First-principles data

We ran DFT (LDA) on Y₃Au₂Ag₃ in P6̄2m, #189 and found that its average DOS within approximately ±0.2 eV of the Fermi level is 0.616 states/eV per atom.
We ran DFT (LDA) on Y₃AuIn₅ in P6̄2m, #189 and found that its average DOS within approximately ±0.2 eV of the Fermi level is 0.460 states/eV per atom.